DFT results

Within r2SCAN+rVV10, wurtzite GaN (space group P63mc) is found to have a density of 6.15 g/cm³, an energy above competing phases of -690 meV/atom and a cohesive energy of 4.63 eV/atom. In the lab, it shows a density of 6.15 g/cm³ (wurtzite) and a cohesive energy of 206 kcal/mol (four-coordinate structure).